DFT results

formula & space group & method & result \\
\hline
NiAsF & P21 & r2SCAN & nearest neighbours (Ni–F) 1.97 Å; nearest neighbours (Ni–As) 2.37 Å \\
tetragonal CaScSn & P4/nmm & r2SCAN & nearest neighbours (Sc–Sn) 3.01 Å; nearest neighbours (Ca–Sn) 3.29 Å \\
Mn2F7 & P-1 & r²SCAN+U+rVV10 & nearest neighbours (Mn–F) 1.71 Å \\
monoclinic Rb$_{3}$ScS$_{3}$ & C2/m & r²SCAN+rVV10 & nearest neighbours (Sc–S) 2.39 Å; nearest neighbours (Rb–S) 3.16 Å \\
monoclinic Ag$_{6}$ZnIn$_{3}$ & P2$_{1}$/m & r2SCAN & nearest neighbours (Ag–Ag) 2.81 Å; nearest neighbours (Ag–Zn) 2.82 Å; nearest neighbours (Ag–In) 2.87 Å \\
monoclinic RbKHfTe$_{3}$ & P2$_{1}$/m & r²SCAN+rVV10 & nearest neighbours (Hf–Te) 2.73 Å; nearest neighbours (K–Te) 3.40 Å; nearest neighbours (Rb–Te) 3.59 Å \\
tetragonal Pd$_{7}$SnSi$_{2}$ & I4/mmm & r2SCAN & nearest neighbours (Pd–Si) 2.42 Å; nearest neighbours (Pd–Sn) 2.81 Å \\
monoclinic KAuTe$_{3}$ & C2/c & r²SCAN+rVV10 & nearest neighbours (Au–Te) 2.61 Å; nearest neighbours (Te–Te) 2.83 Å; nearest neighbours (K–Au) 3.25 Å \\
monoclinic Li$_{3}$SmTb$_{2}$S$_{6}$ & C2/m & r2SCAN & nearest neighbours (Li–S) 2.71 Å; nearest neighbours (Tb–S) 2.75 Å; nearest neighbours (Sm–S) 2.79 Å \\
C24H26N4O14Zn & P-1 & r²SCAN+rVV10 & nearest neighbours (H–O) 0.97 Å; nearest neighbours (H–C) 1.08 Å; nearest neighbours (N–O) 1.23 Å; nearest neighbours (C–O) 1.25 Å; nearest neighbours (C–C) 1.38 Å; nearest neighbours (Zn–O) 2.02 Å \\
cryolite-type K$_{3}$YF$_{6}$ & P2$_{1}$/c & r2SCAN & nearest neighbours (Y–F) 2.17 Å; nearest neighbours (K–F) 2.56 Å \\
orthorhombic TaRhIrPt & Pmmm & r2SCAN & nearest neighbours (Rh–Pt) 2.75 Å; nearest neighbours (Ta–Ir) 2.75 Å \\
Li(O2)4 & R-3m & r²SCAN+rVV10 & nearest neighbours (O–O) 1.20 Å; nearest neighbours (Li–O) 2.07 Å \\
Lu2ZnO4 & Fd-3m & r2SCAN & nearest neighbours (Zn–O) 2.06 Å; nearest neighbours (Lu–O) 2.22 Å \\
monoclinic Y$_{6}$AgIn$_{3}$ & P2$_{1}$/m & r2SCAN & nearest neighbours (Y–Ag) 2.94 Å; nearest neighbours (Y–In) 3.07 Å \\
monoclinic CaHgSiO$_{4}$·H$_{2}$O & Cc & r2SCAN & nearest neighbours (H–O) 0.99 Å; nearest neighbours (Si–O) 1.61 Å; nearest neighbours (Hg–O) 2.05 Å; nearest neighbours (Ca–O) 2.31 Å \\
trigonal NaLiRhCl$_{6}$ & P$\bar{3}$1c & r2SCAN & nearest neighbours (Rh–Cl) 2.33 Å; nearest neighbours (Li–Cl) 2.52 Å; nearest neighbours (Na–Cl) 2.78 Å \\
tetragonal SbF$_{3}$ & P4/nmm & r²SCAN+rVV10 & nearest neighbours (Sb–F) 1.91 Å \\
cubic Lu$_{2}$Fe$_{2}$O$_{7}$ & Fd$\bar{3}$m & r²SCAN+U & nearest neighbours (Fe–O) 1.94 Å; nearest neighbours (Lu–O) 2.15 Å \\
CuLu$_2$B$_4$O$_{10}$ & P2$_1$/c & r2SCAN & nearest neighbours (B–O) 1.41 Å; nearest neighbours (Cu–O) 1.93 Å; nearest neighbours (Lu–O) 2.17 Å \\
HfFeSi2 & Immm & r2SCAN & nearest neighbours (Fe–Si) 2.32 Å; nearest neighbours (Si–Si) 2.33 Å; nearest neighbours (Hf–Si) 2.70 Å \\
orthorhombic La$_{2}$GeS$_{5}$ & Pbam & r2SCAN & nearest neighbours (Ge–S) 2.40 Å; nearest neighbours (La–S) 2.83 Å \\
trigonal Ba$_{3}$MnHf$_{2}$O$_{9}$ & P$\bar{3}$m1 & r²SCAN+U & nearest neighbours (Mn–O) 1.95 Å; nearest neighbours (Hf–O) 2.07 Å; nearest neighbours (Ba–O) 2.86 Å \\
monoclinic Hg$_{2}$PdNpO$_{6}$ & C2/m & r²SCAN+U & nearest neighbours (Np–O) 1.92 Å; nearest neighbours (Pd–O) 1.99 Å; nearest neighbours (Hg–O) 2.14 Å \\
monoclinic ordered Sc$_{3}$AsSe$_{1.5}$S$_{0.5}$ & C2/m & r2SCAN & nearest neighbours (Sc–S) 2.59 Å; nearest neighbours (Sc–As) 2.66 Å; nearest neighbours (Sc–Se) 2.75 Å \\
monoclinic Y$_{3}$MgNi & P2$_{1}$/m & r2SCAN & nearest neighbours (Ni–Ni) 2.56 Å; nearest neighbours (Y–Ni) 2.67 Å; nearest neighbours (Mg–Mg) 3.21 Å \\
orthorhombic Fr$_{4}$AuI$_{3}$ & Cmmm & r²SCAN+rVV10 & nearest neighbours (Fr–Au) 3.73 Å; nearest neighbours (Fr–I) 3.84 Å \\
monoclinic Cs$_{3}$Sr$_{2}$NpO$_{6}$ & C2/m & r2SCAN & nearest neighbours (Np–O) 2.15 Å; nearest neighbours (Sr–O) 2.55 Å; nearest neighbours (Cs–O) 2.99 Å \\
tetragonal CsLiHgTe$_{2}$ & I$\bar{4}$m2 & r²SCAN+rVV10 & nearest neighbours (Hg–Te) 2.87 Å; nearest neighbours (Li–Te) 2.87 Å; nearest neighbours (Cs–Te) 3.93 Å \\
orthorhombic CrHPO$_{3}$·2H$_{2}$O & P2$_{1}$2$_{1}$2$_{1}$ & r²SCAN+U & nearest neighbours (H–O) 0.97 Å; nearest neighbours (H–P) 1.40 Å; nearest neighbours (P–O) 1.53 Å; nearest neighbours (Cr–O) 2.02 Å \\
rhombohedral Sr$_{2}$Mg$_{12}$Ag$_{5}$ & R$\bar{3}$m & r2SCAN & nearest neighbours (Mg–Ag) 2.83 Å; nearest neighbours (Ag–Ag) 2.87 Å; nearest neighbours (Sr–Mg) 3.62 Å \\
orthorhombic Sr$_{3}$MoN$_{4}$ & Pbca & r2SCAN & nearest neighbours (Mo–N) 1.85 Å; nearest neighbours (Sr–N) 2.52 Å \\